Nb at the Σ17 (530)[001] STGB in bcc Mo, 1 solute atom per 0.87 nm²
functional: DFT (r2SCAN)
remark: only its sign was checked against measurements
Rice-Wang change in work of separation per solute atom, solute at its most stable site on either fracture surface (negative if embrittling): 0.01 eV
solute-induced change in work of separation, with the solute at its most stable site on either fracture surface: 0.00 J m-2

interstitial C at the Σ5 (310)[001] symmetric tilt grain boundary in fluorite NiSi2, one solute atom per 0.92 nm²
functional: DFT (PBEsol)
remark: not checked against measurements; the fracture surfaces are metastable; the cut leaves faces that lie above the crystal's plain ones
Rice-Wang ΔW_sep per solute, no solute migration to a better surface site after cleavage (< 0 embrittling): 0.26 eV

Ti at the Ir/SiO2 coincidence phase boundary, (111) plane of Ir against the O-terminated (0001) plane of α-quartz SiO2, 0.83 nm² of interface per solute atom, surface cell ratio 13:4, relative rotation 13.9°, residual SiO2 strain -0.4% / -0.4%
functional: DFT (r2SCAN)
remark: this method missed its lab check; an idealized interface, with no sites tried inside the SiO2; the partner has distorted; the fracture surfaces are metastable; the bare oxygen-rich face may have a lower form
Rice-Wang change in cleavage work per impurity atom (negative when embrittling), impurity left on the Ir side of the cleaved interface: 2.32 eV
work of separation with solute minus that without, per area (solute on the Ir side of the fracture): 0.45 J m-2

Ta at the coincidence interface of Ru(0001) with Ta-terminated WC-type TaN(0001), 1.01 nm² of interface per solute atom, surface cell ratio 16:13, relative rotation 13.9°, residual TaN strain 2.2% / 2.2%
functional: RPBE
remark: the same calculation in r2SCAN missed its lab check; an idealized interface, with no sites tried inside the TaN; the conductor would break within itself first
Δ(2γ_int) per solute atom in the Rice-Wang model, solute on the TaN fracture surface (negative = embrittling): 1.93 eV

nitrogen at the coincidence-lattice interface of iridium (111) with the titanium-terminated (111) face of TiN, 1.02 nm² of interface per solute atom, surface cell ratio 16:13, relative rotation 13.9°, residual TiN strain 0.8% / 0.8%
functional: DFT (r2SCAN)
remark: this method missed its lab check; an idealized interface, with no sites tried inside the TiN; the conductor would break within itself first
Rice-Wang change in cleavage work per impurity atom (negative when embrittling), impurity left on the Ir side of the cleaved interface: -0.52 eV
work of separation with solute minus that without, per area (solute on the Ir side of the fracture): -0.08 J m-2

interstitial F at the coincidence interface of Pnma NiSi(010) with two sheets of graphene, a single solute atom per 1.13 nm², 4:21 in-plane cell ratio, misoriented by 12.6°, graphene strained 2.4%/1%
functional: rev-vdW-DF2
remark: the same calculation in r2SCAN missed its lab check; an idealized interface, with no sites tried inside the graphene
change in work of separation per solute atom (Rice-Wang model, solute left on the graphene surface, negative for embrittlement): 3.35 eV

P on the Sc site at the Σ11 (113)[1-10] symmetric tilt grain boundary in L1_2 Al3Sc, 1 solute atom per 1.11 nm²
functional: DFT (PBEsol)
remark: not checked against measurements
Rice-Wang change in work of separation per solute atom, solute at its most stable site on either fracture surface (negative if embrittling): -0.75 eV

S substituting for Ru at the coincidence interface of RuAl(110) with Ti-terminated TiN(111), 1.64 nm² of interface per solute atom, surface cell ratio 13:21, relative rotation 11.3°, residual TiN strain 1.7% / -1.2%
functional: DFT (r2SCAN)
remark: this method missed its lab check; an idealized interface, with no sites tried inside the TiN; the conductor would break within itself first
Δ(2γ_int) per solute atom in the Rice-Wang model, solute on the RuAl fracture surface (negative = embrittling): -1.48 eV
solute effect on work of separation, ΔW_sep per unit area, solute on the RuAl cleavage surface: -0.14 J m-2

Zn-doped Cu Σ5 (310)[001] symmetric tilt grain boundary (fcc), 1 solute atom per 0.81 nm²
functional: DFT (PBEsol)
remark: only its sign in r2SCAN was checked against measurements
Rice-Wang change in work of separation per solute atom, solute at its most stable site on either fracture surface (negative if embrittling): -0.17 eV

P at the Mo(110)/β-Si3N4(0001) coincidence interface, 1.05 nm² of interface per solute atom, surface cell ratio 15:2, relative rotation 19.5°, residual Si3N4 strain 3.6% / 1.5%
functional: DFT (PBEsol)
remark: the same calculation in r2SCAN missed its lab check; an idealized interface, with no sites tried inside the Si3N4; the fracture surfaces are metastable
Rice-Wang change in cleavage work per impurity atom (negative when embrittling), impurity left on the Mo side of the cleaved interface: -0.87 eV

interstitial B atom at the TiN(111)/Al3Sc(111) coincidence interface with Ti termination on the TiN side, 0.87 nm² of interface per solute atom, surface cell ratio 1:4, relative rotation 0°, residual TiN strain -3.4% / -3.4%
functional: DFT (PBEsol)
remark: the same calculation in r2SCAN missed its lab check; an idealized interface, with no sites tried inside the TiN; the conductor would break within itself first
Δ(2γ_int) per solute atom in the Rice-Wang model, solute on the TiN fracture surface (negative = embrittling): -0.31 eV

Mn at the Ru(0001)/Si-terminated 3C-SiC(111) coincidence interface, 0.76 nm² of interface per solute atom, surface cell ratio 4:3, relative rotation 30°, residual SiC strain 1.4% / 1.4%
functional: RPBE
remark: the same calculation in r2SCAN missed its lab check; an idealized interface, with no sites tried inside the SiC; includes a transfer of charge that parted faces wouldn't have
Δ(2γ_int) per solute atom in the Rice-Wang model, solute on the SiC fracture surface (negative = embrittling): 0.18 eV